DFT results

Q: What does r2SCAN+rVV10 give for a Mo atom (in Cl3Mo; bonded to 3 Cl, and to 4 Cu of the surface) of the adsorbed product of the step MoCl4* → MoCl3* + Cl* (earlier: MoCl5 dissociates at its bond to Cl) on bare Cu(111) (coverage 1.14 per nm²) (remark: the product may have lower forms)?
A: The distance from Mo to its nearest bonded Cl neighbour is 2.33 Å, the maximum bond distance r_max(Mo–Cl) is 2.42 Å, the shortest Mo–Cu_surf bond distance is 2.39 Å, the d_max(Mo–Cu_surf) is 3.08 Å and the height z (z = 0 at the top heavy atom of the adsorbate-free surface) is 2.1 Å.